Compound; Symmetry; System; Method; Formation energy [eV]
hexagonal C₄GaV₈; P6₃/mmc; neutral C monovacancy, C-rich; r2SCAN meta-GGA; 2.83